DFT results

Crystal; Space group; Case; Functional; Result
Ga4CuCo5(110) surface; P4/mmm, #123; slab thickness = 4.0 Å; PBEsol; "electronic density of states near the Fermi level (within about 0.2 eV) 1.294 states/eV per atom; spin polarisation near the Fermi level -63.22 %; maximum local spin moment 1.438 μB"
In3Ir2Ti3(10-10) surface; P-62m, #189; slab thickness = 19.0 Å; PBEsol; electronic density of states near the Fermi level (within about 0.2 eV) 0.571 states/eV per atom
CaPt2Zn; C2/m; neutral Zn vacancy (site 1 of 2), 36-atom cell; HSE06; electronic density of states near the Fermi level (within about 0.4 eV) 0.308 states/eV per atom
Al5ZrSc2(100) surface; I4/mmm, #139; slab thickness = 4.1 Å; r2SCAN+D3(BJ)-ATM+SOC; electronic density of states near the Fermi level (within about 0.2 eV) 0.725 states/eV per atom